Computed values

When Hg2Zn3Se2STe2 [P1, no. 1] (P1 ordering, 59% unlike pairs) is calculated with PBEsol+D3(BJ) (remark: doubtful: it includes the strain energy of another functional's geometry), the energy relative to the Cm order with 46% unlike pairs is 2.814 meV/atom.

We ran HSE on PbCd2ZnSe4 [P1, no. 1] (P1 ordering, 54% unlike pairs) and found that its energy relative to the Cm order with 46% unlike pairs is -6.081 meV/atom.